First-principles data

At the BEEF-vdW on rev-vdW-DF2 geometries level, an ordered monolayer of the thiol C6H5F9S (R-SH → RS* + ½ H2, R = 1H,1H,2H,2H-perfluorohexyl) on bare (110)-oriented NiAl surface (2.47 molecules/nm², 2 per cell) (remark: not checked against measurements) shows a SAM formation energy per molecule vs the unfunctionalized surface and gas-phase precursor (negative if exothermic) of -1.26 eV and a surface work function prior to functionalisation of 4.88 eV. According to r2SCAN+rVV10 on rev-vdW-DF2 geometries, an ordered monolayer of the thiol C11H24S (R-SH → RS* + H*, R = undecyl, H* on a surface anion) on uncovered (110) surface of TiO$_{2}$ with the rutile structure (2.61 molecules/nm², 1 per cell) (remark: not checked against measurements; sensitive to the slab's thickness) has a SAM formation energy per molecule vs the unfunctionalized surface and gas-phase precursor (negative if exothermic) of -1.82 eV. According to rev-vdW-DF2, an ordered monolayer of the thiol C11H25NS (R-SH → RS* + ½ H2, R = 11-aminoundecyl) on clean cobalt (0001) surface (4.76 molecules/nm², 1 per cell) (remark: not checked against measurements) has a SAM formation energy per molecule vs the unfunctionalized surface and gas-phase precursor (negative if exothermic) of -2.67 eV, a reaction energy per unit area relative to the uncoated surface and gas-phase molecules (negative = favorable) of -12.7 eV/nm² and a surface work function prior to functionalisation of 5.22 eV. According to r2SCAN+rVV10 on rev-vdW-DF2 geometries, an ordered monolayer of the thiol C12H10S (R-SH → RS* + ½ H2, R = biphenyl-4-yl) on bare (110)-oriented RuAl surface (3.19 molecules/nm², 2 per cell) (remark: not checked against measurements; r2SCAN+rVV10's magnetism here may be an artefact; a ring has leant over, and binds through its carbons) has a SAM formation energy per molecule vs the unfunctionalized surface and gas-phase precursor (negative if exothermic) of -3.01 eV. At the rev-vdW-DF2 level, an ordered monolayer of the sulfonic acid C4H10O3S (R-SO3H → RSO3* + H*, R = butyl, H* on a surface anion) on bare tetragonal SrTiO3(001), SrO-ended (4.95 molecules/nm², 3 per cell) (remark: not checked against measurements) shows a SAM formation energy per molecule vs the unfunctionalized surface and gas-phase precursor (negative if exothermic) of -2.69 eV and a reaction energy per unit area relative to the uncoated surface and gas-phase molecules (negative = favorable) of -13.3 eV/nm². According to rev-vdW-DF2, an ordered monolayer of the carboxylic acid C7HF5O2 (R-COOH → RCOO* + H*, R = pentafluorophenyl, H* on a surface anion) on uncovered (110) surface of SnO$_{2}$ with the rutile structure (1.86 molecules/nm², 2 per cell) (remark: not checked against measurements; sensitive to the slab's thickness) has a SAM formation energy per molecule vs the unfunctionalized surface and gas-phase precursor (negative if exothermic) of -2.82 eV and a reaction energy per unit area relative to the uncoated surface and gas-phase molecules (negative = favorable) of -5.3 eV/nm². At the rev-vdW-DF2 level, an ordered monolayer of the carboxylic acid C7H6O2 (R-COOH → RCOO* + ½ H2, R = phenyl) on bare Au(111) (3.92 molecules per nm², 2 per cell) (remark: not checked against measurements; without the herringbone reconstruction) shows a SAM formation energy per molecule vs the unfunctionalized surface and gas-phase precursor (negative if exothermic) of 0.00 eV, a reaction energy per unit area relative to the uncoated surface and gas-phase molecules (negative = favorable) of 0.0 eV/nm² and a surface work function prior to functionalisation of 5.50 eV. According to optB88-vdW on rev-vdW-DF2 geometries, an ordered monolayer of the carboxylic acid C7HF5O2 (R-COOH → RCOO* + ½ H2, R = pentafluorophenyl) on clean aluminum (111) surface (3.63 molecules/nm², 2 per cell) (remark: not checked against measurements; a thicker slab binds a little more weakly) has a SAM formation energy per molecule vs the unfunctionalized surface and gas-phase precursor (negative if exothermic) of -2.59 eV. According to rev-vdW-DF2, an ordered monolayer of the phosphonic acid C8H19O3P (R-PO(OH)2 → RPO3* + H2, R = octyl) on bare Pt(111) (4.28 molecules per nm², 2 per cell) (remark: not checked against measurements) has a SAM formation energy per molecule vs the unfunctionalized surface and gas-phase precursor (negative if exothermic) of -0.44 eV, a reaction energy per unit area relative to the uncoated surface and gas-phase molecules (negative = favorable) of -1.9 eV/nm² and a surface work function prior to functionalisation of 5.99 eV. At the BEEF-vdW on rev-vdW-DF2 geometries level, an ordered monolayer of the carboxylic acid C13H26O2 (R-COOH → RCOO* + ½ H2, R = dodecyl) on clean copper (110) surface (4.46 molecules/nm², 2 per cell) (remark: not checked against measurements; a thicker slab binds a little more weakly) shows a SAM formation energy per molecule vs the unfunctionalized surface and gas-phase precursor (negative if exothermic) of -1.70 eV. According to rev-vdW-DF2, an ordered monolayer of the thiol C18H38S (R-SH → RS* + H*, R = octadecyl, H* on a surface anion) on unmodified ZrO$_{2}$(001) in the monoclinic phase (3.73 molecules/nm², 1 per cell) (remark: not checked against measurements; the surface may rebuild to a lower form) has a SAM formation energy per molecule vs the unfunctionalized surface and gas-phase precursor (negative if exothermic) of -2.92 eV and a reaction energy per unit area relative to the uncoated surface and gas-phase molecules (negative = favorable) of -10.9 eV/nm². According to r2SCAN+rVV10 on rev-vdW-DF2 geometries, an ordered monolayer of the phosphonic acid C2H7O3P (R-PO(OH)2 → RPO3H* + ½ H2, R = ethyl) on clean iridium (111) surface (5.24 molecules/nm², 1 per cell) (remark: not checked against measurements; a thicker slab probably binds a little more strongly) has a SAM formation energy per molecule vs the unfunctionalized surface and gas-phase precursor (negative if exothermic) of -1.62 eV. At the optB88-vdW on rev-vdW-DF2 geometries level, an ordered monolayer of the carboxylic acid C19H38O2 (R-COOH → RCOO* + ½ H2, R = octadecyl) on bare ZrN(100) (3.18 molecules per nm², 1 per cell) (remark: not checked against measurements) shows a SAM formation energy per molecule vs the unfunctionalized surface and gas-phase precursor (negative if exothermic) of -5.06 eV. At the BEEF-vdW on rev-vdW-DF2 geometries level, an ordered monolayer of the phosphonic acid C11H25O3P (R-PO(OH)2 → RPO3H* + H*, R = undecyl, H* on a surface anion) on bare (10$\bar{1}$0)-oriented AlN surface (3.24 molecules/nm², 1 per cell) (remark: not checked against measurements; protons moved, so the layer isn't quite the equation's product) shows a SAM formation energy per molecule vs the unfunctionalized surface and gas-phase precursor (negative if exothermic) of -6.86 eV. According to rev-vdW-DF2, an ordered monolayer of the carboxylic acid C9H18O2 (R-COOH → RCOO* + H*, R = octyl, H* on a surface anion) on wurtzite ZnO, clean (10$\bar{1}$0) surface (3.98 molecules/nm², 2 per cell) (remark: not checked against measurements) has a SAM formation energy per molecule vs the unfunctionalized surface and gas-phase precursor (negative if exothermic) of -2.63 eV and a reaction energy per unit area relative to the uncoated surface and gas-phase molecules (negative = favorable) of -10.4 eV/nm². At the rev-vdW-DF2 level, an ordered monolayer of the phosphonic acid C6H6F9O3P (R-PO(OH)2 → RPO3H* + ½ H2, R = 1H,1H,2H,2H-perfluorohexyl) on clean rhodium (111) surface (2.68 molecules/nm², 1 per cell) (remark: not checked against measurements) shows a SAM formation energy per molecule vs the unfunctionalized surface and gas-phase precursor (negative if exothermic) of -1.68 eV, a reaction energy per unit area relative to the uncoated surface and gas-phase molecules (negative = favorable) of -4.5 eV/nm² and a surface work function prior to functionalisation of 5.46 eV.